Simulation summary

Task: estimate the rVV10 result for Ge2STe (P4/mmm) (at 1.5 GPa).
Answer: volume 24 Å3/atom

Task: estimate the DFT-HSE06 result for La2ScAlO6 (P-6m2).
Answer: calculated Eg (direct) 5.071 eV

Q: What does WC give for Nb2C (Fd-3m)?
A: The calculated band gap is 0.0 eV.
In the lab, NbC0.5 (alloy, orthorhombic) shows a band gap of 0 eV (a metal, no gap).

Task: estimate the WC result for CoMnTe2 (P-3m1) (remark: doubtful: it includes the strain energy of another functional's geometry).
Answer: E_form -0.1 eV/atom

Task: estimate the DFT-PBEsol result for Ba2RuNbO6 (Pmmm).
Answer: net magnetization 0.1 μB/atom

Q: What does HSE06@PBE give for a 2D sheet of InS?
A: The conduction band minimum below the vacuum level is 3.4 eV.

Q: What does DFT-r2SCAN give for HfMoN2 (P-6m2) ((0001)-plane biaxial strain: -2%)?
A: The DOS near EF (about ±0.2 eV) is 0.407 states/eV per atom, the strain energy is 12.97 meV per atom and the direction-averaged in-plane stress σip (positive for tension) is -10.03 GPa.

Task: estimate the HSE06@PBE result for β-Si3N4.
Answer: calculated band gap 5.8 eV
In experiments on Si3N4 (amorphous), the band gap is 5.0 eV (298 K).

Task: estimate the MACE-MPA-0 (machine-learned potential) result for Ti3Mo3Co7 (R3m).
Answer: bulk modulus 186 GPa

Task: estimate the SevenNet-l3i5 (machine-learned potential) result for NbMoRu3Co3 (Pm).
Answer: bulk modulus 243 GPa

Task: estimate the DFT (LDA) result for delta-TiN ((001)-plane biaxial strain: -1.5%).
Answer: DOS near EF (about ±0.2 eV) 0.393 states/eV per atom and average vF 7.415 10⁵ m/s

Q: What does r²SCAN+rVV10 give for Pb3TiZr2O9 (Cmmm)?
A: The volume is 14 Å3/atom.

Q: What does DFT-PBE give for In5GaP6 (P31m)?
A: The volume is 25 Å3/atom.

Q: What does DFT-PBE give for MgSn5O6 (Cm) (+2.4% uniaxial strain along [010], other dimensions held)?
A: The average nearest-neighbour interatomic distance is 2.151 Å, the minimum first-shell distance around Sn is 2.242 Å and the longest Sn–neighbour distance in the first coordination sphere is 2.298 Å.

Q: What does PBE0 give for InTaS2Se2 (Pm) (+1% biaxial strain in the (100) plane)?
A: The calculated Eg (direct) is 1.598 eV.

Q: What does optB88-vdW give for δ-HfN?
A: The DOS near EF (about ±0.2 eV) is 0.300 states/eV per atom and the average vF is 11.08 10⁵ m/s.

Q: What does DFT-PBEsol give for Na3Hg (Fm-3m) (at 1.5 GPa)?
A: The cell length a is 7.370 Å, the mass density is 4.472 g/cm^3, the average nearest-neighbour interatomic distance is 3.191 Å, the minimum first-shell distance around Na is 3.191 Å, the longest Na–neighbour distance in the first coordination sphere is 3.191 Å and the volume change is -8.280 %.
In experiments on Na3Hg (α, Na3As type, P63/mmc) at ambient pressure, the density is 3.56 g/cm³ (307 K, X-ray density from lattice parameters).

Q: What does HSE06@PBE give for Ga3PAs2 (P3m1)?
A: The calculated band gap is 1.6 eV.

Task: estimate the DFT-PBEsol result for AuAg9In2 (P4/mmm) (+2.4% biaxial strain in the (100) plane, other dimensions held).
Answer: direction-averaged in-plane stress σip (positive for tension) 5.036 GPa

Task: estimate the DFT (LDA) result for a 2D sheet of GeSb2Te4 (remark: doubtful: it includes the strain energy of another functional's geometry).
Answer: E_form 0.0 eV/atom

Task: estimate the DFT-r2SCAN result for TiSiGe (F222).
Answer: cell length a 4.909 Å, b-axis lattice constant 8.426 Å, cell parameter along the c axis 8.645 Å, mass density 5.519 g/cm^3 and average nearest-neighbour interatomic distance 2.580 Å

Q: What does DFT-PBE give for Cu2PbPAs (P4mm) (at 6 GPa)?
A: The volume is 20 Å3/atom.

Task: estimate the DFT-PBEsol result for Mg6ZnO7 (R-3m).
Answer: volume 9 Å3/atom

Q: What does DFT (LDA) give for WTaRh3Al7 (P312) (remark: doubtful: it includes the strain energy of another functional's geometry)?
A: The E_form is -0.3 eV/atom.